## LaLu3Se4F4 [Imm2]
PET-MAD-S 1.6 (machine-learned potential) results
remark: doubtful: the cell and its end members may not have kept one structure
energy of mixing from LuSeF and LaSeF in the Cmcm structure: 31.33 meV/atom